DFT results

HISS run on S at an O vacancy near the interface of SiO2 with the polar faces of 4H-SiC, 0.9 Å into the amorphous SiO2 from interface 1, the Si face (0001) of 4H-SiC against SiO2 (remark: one site in one model; one charge is only metastable; its rebonding leaves an atom further out short of a bond; the same calculation in HSE06 missed its lab check) finished: transition level above valence band of 4H-SiC (+2/+1) = -0.02 eV